Computed values

the gas-phase dissociation CHFClBr⁻ (in loosely held pieces) → CHFBr + Cl⁻ by ωB97M-V//ωB97X-D3(BJ) (remark: not checked against measurements) → ΔE of dissociation at 0 K 0.92 eV
the gas-phase dissociation W(PF3)3⁺ → W(PF3)2⁺ + PF3 by ωB97M-V//ωB97X-D3(BJ) (remark: not checked against measurements; far from the other functionals; a ground state's spin is unsure) → ΔE of dissociation at 0 K 1.76 eV